{"compound": "C at the Rh(111)/β-Si3N4(0001) coincidence interface", "system": "A = 1.56 nm² per solute, coincidence lattice of 25:3 surface meshes, azimuthal rotation 30°, Si3N4 strained by 2% and 2%", "method": "DFT-r2SCAN", "remark": "not checked against measurements; an idealized interface, with no sites tried inside the Si3N4; the host has moments that may be an artifact; the fracture surfaces are metastable; includes a transfer of charge that parted faces wouldn't have", "free-surface segregation energy from an interstitial site in bulk Rh (negative if bound) (solute on the Si3N4 fracture surface) [eV]": 0.29}